Calculated properties

GGA-PBEsol predicts that a (112̄0) slab of FeCo₅Pd₂ (P3m1) (3.8 Å film) has a surface energy of 2.41 J/m2.
PET-OMat-S (machine-learned potential) gives a (110) slab of Nb₅Cu (P4/mmm) (7.0 Å film) a surface energy of 2.08 J/m2.
GGA-PBEsol predicts that a (110) slab of MgZr₃Pt₂PdAl₂ (Amm2) (6.9 Å film) has a surface energy of 1.93 J/m2.
HSE gives the (010) surface of InAl3As3Sb (Cm) (6.3 Å film) a surface energy of 0.70 J/m2.